Computed values

Crystal & Symmetry & System & Method & Remark & Result \\
\hline
tetragonal AlGaCo & P4$_2$/mmc, no. 131 & ε_[001] = +1%, uniaxial & DFT-PBEsol & - & D(E) averaged from about 0.2 eV below to about 0.2 eV above E$_F$ 0.513 states/eV per atom; energy difference ΔE with respect to the unstrained lattice 1.311 meV/atom; uniaxial stress σ (positive in tension) 2.837 GPa \\
monoclinic CdMg$_2$GeS$_4$ & Cm, no. 8 & biaxially strained by +2% in the (001) plane & DFT (LDA) & - & D(E) averaged from about 0.2 eV below to about 0.2 eV above E$_F$ 0.023 states/eV per atom \\
PtBiSn6 & R-3 & - & DFT-HSE06 & - & D(E) averaged from about 0.2 eV below to about 0.2 eV above E$_F$ 0.490 states/eV per atom \\
tetragonal Mn$_2$Pd$_5$Sb & I4/mmm, no. 139 & - & OFR2 & not the ground state & D(E) averaged from about 0.2 eV below to about 0.2 eV above E$_F$ 0.469 states/eV per atom; spin polarisation in the vicinity of the Fermi level 4.70 %; maximum site-projected spin moment 3.889 Bohr magnetons \\
monoclinic ZrYBa$_2$O$_6$ & C2/m, no. 12 & biaxially strained by +2.25% in the (010) plane & DFT-PBEsol & - & D(E) averaged from about 0.2 eV below to about 0.2 eV above E$_F$ 1.011 states/eV per atom; energy difference ΔE with respect to the unstrained lattice 10.23 meV/atom; ⟨σ$_∥$⟩ (tension positive) 4.769 GPa \\
CaAuZn2Ge & I4mm & - & DFT-HSE06 & - & D(E) averaged from about 0.2 eV below to about 0.2 eV above E$_F$ 0.277 states/eV per atom \\
MoRuCoAl & Pmmm & on the lattice of TaRuCoAl & HSEsol & - & D(E) averaged from about 0.2 eV below to about 0.2 eV above E$_F$ 0.254 states/eV per atom; spin polarisation in the vicinity of the Fermi level 44.94 %; maximum site-projected spin moment 1.802 Bohr magnetons \\
rhombohedral vanadium diselenide (VSe$_2$) & R3m, no. 160 & P = 0.5 GPa & vdW-DF-cx & - & D(E) averaged from about 0.2 eV below to about 0.2 eV above E$_F$ 0.432 states/eV per atom; Fermi velocity averaged over the Fermi surface 1.972 10⁵ m/s; spin polarisation in the vicinity of the Fermi level -56.61 %; maximum site-projected spin moment 0.976 Bohr magnetons \\
tetragonal AuNi$_2$Zr$_5$ & P$\bar{4}$m2, no. 115 & - & DFT-HSE06 & - & D(E) averaged from about 0.2 eV below to about 0.2 eV above E$_F$ 0.439 states/eV per atom \\
cubic VCoPb$_2$O$_6$ & Fm$\bar{3}$m, no. 225 & using the Pb$_2$CoNbO$_6$ cell parameters & DFT-PBEsol & - & D(E) averaged from about 0.2 eV below to about 0.2 eV above E$_F$ 0.563 states/eV per atom; spin polarisation in the vicinity of the Fermi level -42.67 %; maximum site-projected spin moment 1.969 Bohr magnetons \\
cubic Co$_2$ZrMg & Fm$\bar{3}$m, no. 225 & ε$_{biax}$ = +4.5% in the (110) plane, all other strains zero & optB88-vdW & - & D(E) averaged from about 0.2 eV below to about 0.2 eV above E$_F$ 0.515 states/eV per atom; Fermi velocity averaged over the Fermi surface 2.984 10⁵ m/s \\
orthorhombic Cu$_3$Pd$_4$Pt & Pmmm, no. 47 & - & DFT-HSE06 & - & D(E) averaged from about 0.2 eV below to about 0.2 eV above E$_F$ 0.535 states/eV per atom \\